First-principles data

When the (10-10) face of hexagonal YPtGa [P-62m] (6.3 Å thick film) is calculated with r2SCAN, the average nearest-neighbor distance is 2.696 angstrom, the film thickness t from the outermost nuclear positions is 4.848 angstrom and the minimum distance between any two atoms is 2.598 angstrom.

We ran PBEsol on the (10-10) face of trigonal Mg3Li2Au [P-3m1] (16.1 Å thick film) and found that its average nearest-neighbor distance is 2.766 angstrom, its film thickness t from the outermost nuclear positions is 15.10 angstrom and its minimum distance between any two atoms is 2.686 angstrom.